Calculated properties

With HSE06+D3(BJ), we obtain for triclinic HfTaSeTe3 in No. 1 a volume of 25.0 Å³ per atom.
Calculations on trigonal Ta4TiCN4 in No. 156 with DFT-PBEsol yield a formation energy of -1.15 eV per atom.